Relaxed structures from a DFT study of the reaction O-H* + SnBr4 → O-SnBr3* + HBr (first ligand exchange) on hydroxylated bixbyite In2O3(111), with 3.4 bridging OH per nm²

They can include metastable forms and reference structures, such as a clean host or a free molecule. Learned potentials proposed many of the starting structures, and made any amorphous part.

A slab (Br3H11In48O78Sn), relaxed in r2SCAN+rVV10 with the first 49 atoms held:
141
Lattice="14.3236 0 0 -7.1618 12.4046 0 0 0 27.5" pbc="T T F"
H 4.276 0.312 6.001
H 11.913 3.546 6
H 5.291 8.563 6
H 0.086 6.326 6.257
H -1.729 9.163 6.256
H 1.632 9.319 6.257
O 4.125 0.157 6.938
O 12.12 3.493 6.937
O 5.232 8.755 6.94
O -0.043 6.332 7.211
O 1.694 9.202 7.21
O -1.659 9.272 7.21
O 3.449 5.996 7.622
O -3.696 6.416 7.621
O 0.241 12.394 7.621
O 8.838 3.029 7.812
O 5.363 3.233 7.812
O 7.277 6.14 7.812
O 10.528 0.13 7.859
O 2.008 3.218 7.858
O 8.942 9.052 7.859
In -1.904 5.331 8.169
In 3.492 8.091 8.17
In -1.595 11.385 8.169
In 3.666 1.933 8.328
In 7.031 1.986 8.265
In 10.812 2.209 8.328
In 9.084 5.096 8.264
In 5.364 5.319 8.264
In 7 8.26 8.328
In -0.003 8.269 8.389
In 1.7 5.216 8.525
In -3.497 8.32 8.525
In 1.79 11.269 8.525
In 0.347 2.245 8.673
In -5.394 10.978 8.673
In 5.04 11.583 8.672
O 1.87 0.644 8.817
O 12.826 1.298 8.816
O 6.782 10.46 8.818
O -0.257 4.351 9.133
O 3.517 10.007 9.134
O -3.268 10.448 9.133
O 5.279 0.783 9.196
O 11.002 4.181 9.196
O 5.198 7.437 9.195
O -1.653 7.294 9.305
O 1.667 7.327 9.305
O -0.021 10.185 9.306
O 7.274 2.262 10.342
O 5.417 4.936 10.343
O 8.712 5.207 10.321
O 10.537 1.847 10.513
O 7.46 8.226 10.512
O 3.475 2.356 10.559
O 1.944 4.87 10.723
O -3.903 8.284 10.68
O 1.953 11.638 10.683
O -5.554 11.143 10.843
O 5.255 11.639 10.829
O 0.292 2.02 10.855
In 2.054 0.865 11.165
In 5.4 1.299 11.219
In 12.519 1.341 11.167
In 10.496 4.049 11.207
In 5.596 7.076 11.185
In 6.883 10.191 11.158
In -0.019 4.14 11.315
In -3.573 10.335 11.307
In 3.572 10.332 11.31
In 8.746 1.199 11.449
In 7.138 4.144 11.375
In 1.775 6.926 11.439
In 8.916 6.988 11.448
In -2.058 7.398 11.45
In 0.265 10.488 11.454
In 3.802 4.21 11.557
O -0.277 6.27 11.779
O 1.89 9.002 11.786
O -1.603 9.528 11.762
O 5.194 9.026 11.944
O -1.938 3.386 11.956
O -3.273 12.389 11.963
O 6.865 0.053 12.107
O 10.847 5.936 12.12
O 3.772 6.421 12.088
O 5.523 3.077 12.435
O 8.869 3.331 12.361
O 7.021 6.052 12.353
O 12.592 0.906 13.261
O 1.682 0.985 13.333
O 7.18 10.518 13.276
O 9.129 0.827 13.432
O 9.047 7.515 13.445
O 0.266 3.982 13.489
O -3.866 10.179 13.471
O 3.592 10.668 13.457
O 3.295 4.156 13.701
O -1.848 7.623 13.791
O 0.364 10.196 13.776
In -0.352 6.048 13.949
O 1.54 6.941 13.907
In 2.107 9.118 13.97
In -1.76 9.679 13.95
In -1.728 3.042 14.146
In 5.382 9.474 14.102
In -3.677 12.28 14.128
In 14.269 0.009 14.222
In 3.666 6.215 14.206
In 7.339 0.005 14.306
In -3.659 6.357 14.33
In 1.805 2.856 14.393
In 8.966 2.965 14.435
In 7.354 6.354 14.425
In 10.823 0.176 14.452
In 8.758 9.323 14.464
In 5.31 3.239 14.551
O -1.764 11.609 14.724
O 7.08 2.117 14.83
O -2.008 5.064 14.758
O 5.526 5.354 14.781
O 3.808 8.217 14.784
O 8.975 5.065 14.862
O 10.845 2.264 15.024
O 6.926 8.342 15.014
O 3.783 1.772 15.157
O -0.33 1.832 15.338
O -5.537 11.405 15.335
O 5.418 11.412 15.376
O -4.101 8.135 15.67
O 1.917 11.858 15.658
H 0.133 2.152 16.14
H 5.509 11.341 16.333
H -5.332 11.505 16.28
O 1.722 3.032 16.447
H -4.114 8.067 16.629
H 1.853 11.993 16.608
Sn 3.242 2.116 17.242
Br 5.374 3.478 17.437
Br -3.512 12.04 17.691
Br 2.489 2.527 19.616
